A nearest-neighbor Mg(Hf)–Cu(i) pair in monoclinic hafnium(IV) oxide (space group P21/c, monoclinic) (net charge +1 e) was studied in r2SCAN meta-GGA (remark: such values missed their lab check), where its initial-state O 1s BE shift vs. pristine bulk (one atom, 3.0 Å from defect center) equals -0.16 eV, its initial-state O 1s BE shift vs. pristine bulk (one atom, 3.1 Å from defect center) equals -0.34 eV, its initial-state O 1s BE shift vs. pristine bulk (one atom, 3.7 Å from defect center) equals 0.33 eV, its initial-state O 1s BE shift vs. pristine bulk (one atom, 5.4 Å from defect center) equals 0.43 eV and its initial-state O 1s BE shift vs. pristine bulk (one atom, 5.7 Å from defect center) equals 0.40 eV. A nearest-neighbor Al(Y)–Ge(Y) pair in cubic yttrium sesquioxide (defect charge +1, sites: Y (6 × O at 2.28 Å) and Y (6 × O at 2.25–2.33 Å)) was studied in r2SCAN meta-GGA (remark: such values missed their lab check), where its initial-state O 1s BE shift vs. pristine bulk (one atom, 1.4 Å from defect center) equals -0.30 eV, its initial-state O 1s BE shift vs. pristine bulk (one atom, 1.6 Å from defect center) equals 0.81 eV, its initial-state O 1s BE shift vs. pristine bulk (one atom, 2.5 Å from defect center) equals 0.17 eV, its initial-state O 1s BE shift vs. pristine bulk (one atom, 2.7 Å from defect center) equals 1.20 eV, its oxygen 1s initial-state core-level shift (CLS) in binding energy with respect to the pristine crystal, for the one atom with the lower value among 2 inequivalent types 2.8 Å from the center of the defect equals 0.08 eV and its O 1s BE shift vs. defect-free bulk in the initial-state approximation (single atom 2.8 Å from the defect centre, higher-valued of 2 environments at this distance) equals 1.24 eV. A nearest-neighbor Mg(Zr)–Ti(Zr) pair in monoclinic zirconium(IV) oxide (net charge 0 e) was studied in r2SCAN meta-GGA (remark: such values missed their lab check), where its O 1s BE shift vs. defect-free bulk in the initial-state approximation (single atom 4.1 Å from the defect centre, higher-valued of 2 environments at this distance) equals -0.19 eV and its initial-state O 1s BE shift vs. pristine bulk (one atom, 6.1 Å from defect center) equals 0.25 eV. A nearest-neighbor N(O)–Ta(Hf) pair in hafnium zirconate (space group Pc, monoclinic) (polar o-phase, (001) planes stacked Hf/Zr/Hf/Zr, q = +2, O site with 2 × d(Hf–O) of 2.04–2.13 Å and 1 × d(Zr–O) of 2.17 Å) was studied in r2SCAN meta-GGA (remark: such values missed their lab check), where its initial-state O 1s BE shift vs. pristine bulk (one atom, 3.1 Å from defect center) equals 0.19 eV, its initial-state O 1s BE shift vs. the perfect crystal (avg. of 2 atoms, 3.4 Å from defect center) equals 0.27 eV, its initial-state O 1s BE shift vs. pristine bulk (one atom, 3.5 Å from defect center) equals 0.24 eV, its initial-state O 1s BE shift vs. pristine bulk (one atom, 3.6 Å from defect center) equals 0.41 eV, its initial-state O 1s BE shift vs. pristine bulk (one atom, 3.7 Å from defect center) equals 0.42 eV and its initial-state O 1s BE shift vs. pristine bulk (one atom, 4.2 Å from defect center) equals 0.45 eV.